With r²SCAN, we obtain for MgZr<sub>2</sub>C(10-11) surface in P6<sub>3</sub>/mmc, #194 (terminated by Mg over Zr and C) a WF of 3.66 eV.

With r2SCAN+rVV10 with HSE06 band edges, we obtain for the point defect Te<sub>Sb</sub> in příbramite (CuSbSe<sub>2</sub>) a number of unpaired electrons (q = +1) of 0.00, a number of unpaired electrons (q = 0) of 1 and a number of unpaired electrons (q = -1) of 0.00.

Calculations on the point defect Al<sub>Sn</sub> in Zn<sub>2</sub>SnSe<sub>4</sub> in I-4, #82 with r2SCAN+rVV10 with HSE06 band edges (remark: further charges may be stable) yield a (0/−) level relative to the valence band maximum of 0.33 eV and a (0/−) level's depth below the conduction band minimum of 1.45 eV.

With r2SCAN with HSE06 band edges, we obtain for the point defect V<sub>K</sub> in KAu(IO<sub>3</sub>)<sub>4</sub> in C2, #5 (in equilibrium with the host's decomposition products) (remark: further charges may be stable) a defect formation energy at mid-gap of 0.73 eV.

With r2SCAN+rVV10, we obtain for YPuBr<sub>6</sub> in C2, #5 a monolayer EA of 5.00 eV, a layer height h from lowest to highest nucleus of 3.21 angstrom, a d<sub>interlayer</sub> (bulk) of 6.30 angstrom and a shortest interlayer contact of 3.90 angstrom.

With r2SCAN+rVV10 with HSE06 band edges, we obtain for the point defect Y<sub>i</sub> in YPSe<sub>3</sub>S in P-1, #2 (remark: further charges may be stable) a (3+/+) level relative to the valence band maximum of 0.66 eV, a (3+/+) level's depth below the conduction band minimum of 1.49 eV, a (+/0) level relative to the valence band maximum of 1.81 eV and a (+/0) level's depth below the conduction band minimum of 0.34 eV.

Calculations on the point defect V<sub>O</sub> in Mg<sub>3</sub>ZnO<sub>4</sub> in Pmmm, #47 (Wyckoff 2s, x = 0.5, y = 0, z = 0.24) with r2SCAN with HSE06 band edges (remark: further charges may be stable) yield a number of unpaired electrons (q = +2) of 0.00, a number of unpaired electrons (q = +1) of 1 and a number of unpaired electrons (q = 0) of 0.00.

Calculations on the (001) surface of orthorhombic OsB2 in Pmmn (ending in Os over 2 B) with r²SCAN yield a shift of the outer Os atoms toward the vacuum, relative to the slab midplane of -0.12 angstrom.

Calculations on the point defect Fe<sub>Ca</sub> in K2NiF4-type Ca<sub>2</sub>SiO<sub>4</sub> (growth conditions most conducive to defect formation) with r2SCAN with HSE06 band edges yield a defect formation energy at mid-gap of 1.83 eV.

Calculations on Ca<sub>2</sub>MnO<sub>4</sub>(001) surface in I4<sub>1</sub>/acd, #142 (terminated by O over Ca) with r2SCAN+U yield a direction-averaged surface stress (tensile positive) of 2.1 N/m.

With PBE0, we obtain for C on O's site next to interstitial Cu in α-Al2O3 in R-3c (remark: C_O–Cu_i(+4) may not be converged; a level of C_O–Cu_i may be missing) an E<sub>b</sub> (positive if bound) for C<sub>O</sub><sup>2+</sup> + Cu<sub>i</sub><sup>2+</sup> ⇌ (C<sub>O</sub>-Cu<sub>i</sub>)<sup>4+</sup> of 0.29 eV.

Calculations on the point defect Mn<sub>Si</sub> in SiSe<sub>2</sub> in I4/mcm, #140 with r2SCAN+rVV10 with HSE06 band edges (remark: further charges may be stable) yield a zero-phonon line energy E<sub>ZPL</sub> for capture of an electron by the defect with charge 0 of 1.41 eV, a Franck–Condon shift for electron capture at charge 0 of 0.43 eV, a mean energy of the phonons coupled to electron capture by a center of charge 0 of 24 meV, a lower limit of the Huang-Rhys parameter for electron capture at q = 0 of 17.9, a classical barrier for electron capture by multiphonon emission at a center of charge 0 of 0.54 eV and an emission maximum assuming radiative electron capture by a center of charge 0 of 0.97 eV.